Calculated properties

gas-phase dissociation AlMe(NMe2)2 → AlMe(NMe2) + NMe2 by CCSD(T)//ωB97X-D3(BJ) (remark: not checked against measurements) → bond strength (BDE, 0 K) 3.98 eV
α-Al2O3 (R-3c), C on O's site next to F on O's site, charge +1, spin 1, about C1 symmetry, nucleus: C with 4 Al at 1.93 to 2.10 Å, part of the defect and with the most spin by r2SCAN on HSE06 geometries (remark: the ground state is unsure; in a test radical the isotropic part was over 25% off the all-electron value) → carbon-13 contact hyperfine coupling 73.1 MHz, anisotropic ¹³C HFC A<sub>aniso</sub> (A∥ = A<sub>iso</sub> + 2A_aniso) -34.8 MHz
reaction Co(acac)2* → Co(acac)* + acac* on Co/Si-terminated CoSi(100) precovered with 14.1 Si per nm², 1.56 nm² cell, acac: acetylacetonate by RPBE//rev-vdW-DF2 (remark: the surface itself rearranges; DFT didn't follow the whole path) → transition-state level on the energy profile, with the gas-phase reactant as zero 0.80 eV
amorphous indium gallium oxide with an atomic In:Ga ratio of 3:1, In atom (bonded to 6 O; 3.49 Å from the defect) at an O vacancy (charge 0; the missing O was bonded to 2 In and 1 Ga; nearest metals In at 1.9 Å, In at 2.1 Å, Ga at 2.1 Å, In at 3.4 Å and In at 3.5 Å) by r2SCAN meta-GGA (remark: not checked against measurements; a learned potential made the glass; it may ionize in a larger cell; with the core hole its sign may differ) → In 1s BE shift (initial state only) vs. mean In BE of the defect-free film 0.36 eV, In 1s binding energy shift in the initial-state approximation, relative to the same atom without the defect 0.10 eV